GaTiF₆ (space group R-3, rhombohedral), Sn(Ti) defect, 1 in 4 | r2SCAN meta-GGA | density of states N(E) averaged over approximately EF ± 0.4 eV: 0.136 states/eV per atom | spin polarisation near the Fermi level: 99.94 % | total spin magnetic moment of the cell: 2 μB | largest local spin magnetic moment μ_spin: 0.531 μB
PdRh₂Y₅ (space group Fmmm, orthorhombic), Y(Rh) (q = 0) defect, 32-atom cell | HSEsol | density of states N(E) averaged over approximately EF ± 0.4 eV: 0.791 states/eV per atom
CoMn₂₈ (space group I-43m, cubic) | DFT-LDA (remark: doubtful) | density of states N(E) averaged over approximately EF ± 0.4 eV: 1.480 states/eV per atom | spin polarisation near the Fermi level: 9.11 % | largest local spin magnetic moment μ_spin: 2.939 μB
Sn₃In₃Au₄Sb₂ (space group Cm, monoclinic) | HSE06 hybrid DFT | density of states N(E) averaged over approximately EF ± 0.4 eV: 0.342 states/eV per atom
NbCo3Al2 (space group P4/mmm), Cd substituting for Al, 1 in 8 | WC | density of states N(E) averaged over approximately EF ± 0.4 eV: 0.738 states/eV per atom
ZrTaCoNi3 (space group R3m) | DFT (PBEsol) (remark: doubtful: the average over energy may be far from the value at the Fermi level itself, and can even change the other way) | density of states N(E) averaged over approximately EF ± 0.4 eV: 1.143 states/eV per atom
Cu3Au-type Pt₃Ti | MS-PBEl | density of states N(E) averaged over approximately EF ± 0.4 eV: 0.606 states/eV per atom
Zn₂AgMg₄Sr (space group R-3m, rhombohedral), Cd(Ag) defect, 25% Cd | HSE06 hybrid DFT | density of states N(E) averaged over approximately EF ± 0.4 eV: 0.360 states/eV per atom
CaMg2Au2 (space group P4/mmm), neutral Ca vacancy, 30-atom cell | optPBE-vdW | density of states N(E) averaged over approximately EF ± 0.4 eV: 0.442 states/eV per atom
NiSrAs₂ (space group C2/c, monoclinic), Ge(As) defect (4-fold site), 1 in 16 | HISS | density of states N(E) averaged over approximately EF ± 0.4 eV: 0.292 states/eV per atom
RuTaSi (space group Pnma, orthorhombic), Ru(Ta) (q = 0) defect, 24-atom cell | r²SCAN+SOC | density of states N(E) averaged over approximately EF ± 0.4 eV: 0.506 states/eV per atom
NbTi₃Zr₃N₇ (space group Cm, monoclinic), O(N) defect (site 1 of 7), 1 in 21 | HISS | density of states N(E) averaged over approximately EF ± 0.4 eV: 0.292 states/eV per atom
SnCuCa (space group Pnma, orthorhombic), As(Sn) defect, 1 in 8 | DFT-LDA | density of states N(E) averaged over approximately EF ± 0.4 eV: 0.411 states/eV per atom
W₃NbS₅Te₃ (space group P3m1, trigonal), P(S) defect (site 3 of 5), 1 in 15 | HSE06+D3(BJ) (remark: doubtful) | density of states N(E) averaged over approximately EF ± 0.4 eV: 0.328 states/eV per atom
ScPd5Si (space group P4/mmm), neutral Pd vacancy (12-fold site), 28-atom cell | N12 | density of states N(E) averaged over approximately EF ± 0.4 eV: 0.220 states/eV per atom
Hf3NbCN2 (space group I4mm) | HSE06 hybrid DFT | density of states N(E) averaged over approximately EF ± 0.4 eV: 0.334 states/eV per atom
CrFrN₂ (space group Fd-3m, cubic), Mn(Cr) defect, 1 in 8 | DFT (PBEsol) | density of states N(E) averaged over approximately EF ± 0.4 eV: 0.413 states/eV per atom
NbN (space group Pm-3m, cubic) | HSE06 hybrid DFT | density of states N(E) averaged over approximately EF ± 0.4 eV: 0.601 states/eV per atom
Y3HfNi8 (space group R3m), neutral Y vacancy (next to 12 Ni and 4 Y), 36-atom cell | DFT (PBEsol) | density of states N(E) averaged over approximately EF ± 0.4 eV: 0.786 states/eV per atom
Pd₅V (space group Cmmm, orthorhombic) | r2SCAN meta-GGA | density of states N(E) averaged over approximately EF ± 0.4 eV: 1.004 states/eV per atom | spin polarisation near the Fermi level: 39.56 % | largest local spin magnetic moment μ_spin: 1.588 μB
Ga2B3N3As2 (space group Cm), Ge substituting for As (3-fold site), 25% Ge | r²SCAN+SOC | density of states N(E) averaged over approximately EF ± 0.4 eV: 0.038 states/eV per atom
PtCr₄Mo (space group F-43m, cubic), Mn(Cr) defect, 1 in 16 | LAK | density of states N(E) averaged over approximately EF ± 0.4 eV: 0.877 states/eV per atom
Al₄InZn₃La₂ (space group P-4m2, tetragonal), Al(La) (q = 0) defect, 30-atom cell | r2SCAN meta-GGA | density of states N(E) averaged over approximately EF ± 0.4 eV: 0.282 states/eV per atom
MoNb₄Ta₃ (space group Im-3m, cubic) | DFT-LDA | density of states N(E) averaged over approximately EF ± 0.4 eV: 1.283 states/eV per atom
Mo₃V₈Hf (space group P3m1, trigonal), Mn(V) defect (site 4 of 4), 1 in 24 | HISS | density of states N(E) averaged over approximately EF ± 0.4 eV: 0.388 states/eV per atom
TaNb3Mo4 (space group Pmmm), Pb substituting for Mo (next to 4 Nb and 4 Ta), 1 in 16 | DFT (PBEsol) | density of states N(E) averaged over approximately EF ± 0.4 eV: 0.680 states/eV per atom
SnWV (space group I4/mmm, tetragonal) | HSE06 hybrid DFT (remark: doubtful: the cell isn't fully relaxed) | density of states N(E) averaged over approximately EF ± 0.4 eV: 0.572 states/eV per atom
Ni₅Pd₂Co₂ (space group C2/m, monoclinic) | HISS (remark: doubtful: the cell isn't fully relaxed) | density of states N(E) averaged over approximately EF ± 0.4 eV: 0.223 states/eV per atom | spin polarisation near the Fermi level: -10.92 % | largest local spin magnetic moment μ_spin: 2.018 μB
Au9AgIn2 (space group P4/mmm), neutral Ag interstitial, 24-atom cell | SG4 (remark: doubtful) | density of states N(E) averaged over approximately EF ± 0.4 eV: 0.305 states/eV per atom
Al₈NiZr₂ (space group P4/mmm, tetragonal), Zrᵢ (q = 0) defect, 44-atom cell | TM | density of states N(E) averaged over approximately EF ± 0.4 eV: 0.388 states/eV per atom
Co10NiCu (space group P3m1) | SOGGA | density of states N(E) averaged over approximately EF ± 0.4 eV: 0.948 states/eV per atom | spin polarisation near the Fermi level: -52.16 % | largest local spin magnetic moment μ_spin: 1.640 μB
Sn₄Pt₄Ba₃ (space group I-43m, cubic), Sb(Sn) defect, 25% Sb | optB88-vdW | density of states N(E) averaged over approximately EF ± 0.4 eV: 0.550 states/eV per atom